{"formula": "Rh2AgSn4", "sg": "R-3m", "xc": "DFT-PBEsol", "C33 [GPa]": 178.1, "C44 [GPa]": 44.25, "polycrystalline Poisson's ratio ν (Hill average)": 0.353, "polycrystalline longitudinal sound velocity [km/s]": 4.062, "transverse elastic wave velocity in the polycrystal [km/s]": 1.939, "Debye temperature from elastic constants [K]": 236.2}
{"formula": "GaZnAg2Sc4", "sg": "R-3m", "xc": "DFT-PBEsol", "C33 [GPa]": 165.4, "C44 [GPa]": 30.34, "polycrystalline Poisson's ratio ν (Hill average)": 0.328, "polycrystalline longitudinal sound velocity [km/s]": 4.814, "transverse elastic wave velocity in the polycrystal [km/s]": 2.435, "Debye temperature from elastic constants [K]": 305.4}
{"formula": "PtTi2Si2", "sg": "P4/mbm", "xc": "DFT-r2SCAN", "C33 [GPa]": 224.6, "C44 [GPa]": 121.1, "polycrystalline Poisson's ratio ν (Hill average)": 0.258, "polycrystalline longitudinal sound velocity [km/s]": 6.394, "transverse elastic wave velocity in the polycrystal [km/s]": 3.650, "Debye temperature from elastic constants [K]": 493.1}
{"formula": "AlCuCr", "sg": "P4/nmm", "xc": "DFT-PBEsol", "C33 [GPa]": 242.3, "C44 [GPa]": 114.8, "polycrystalline Poisson's ratio ν (Hill average)": 0.269, "polycrystalline longitudinal sound velocity [km/s]": 6.799, "transverse elastic wave velocity in the polycrystal [km/s]": 3.819, "Debye temperature from elastic constants [K]": 550.0}
{"formula": "Zn2PdMg4", "sg": "R-3m", "xc": "DFT-PBEsol", "C33 [GPa]": 103.1, "C44 [GPa]": 22.55, "polycrystalline Poisson's ratio ν (Hill average)": 0.327, "polycrystalline longitudinal sound velocity [km/s]": 4.441, "transverse elastic wave velocity in the polycrystal [km/s]": 2.252, "Debye temperature from elastic constants [K]": 285.5}
{"formula": "Al4Ga2AuLa", "sg": "P4/mmm", "xc": "HSEsol", "C33 [GPa]": 153.9, "C44 [GPa]": 63.68, "polycrystalline Poisson's ratio ν (Hill average)": 0.298}
{"formula": "AlHg2AgTe4", "sg": "I-42m", "xc": "GAM", "C33 [GPa]": 38.76, "C44 [GPa]": 17.78, "polycrystalline Poisson's ratio ν (Hill average)": 0.307}
{"formula": "Ti2V3Fe", "sg": "R-3m", "xc": "DFT-PBEsol", "C33 [GPa]": 273.9, "C44 [GPa]": 71.79, "polycrystalline Poisson's ratio ν (Hill average)": 0.345}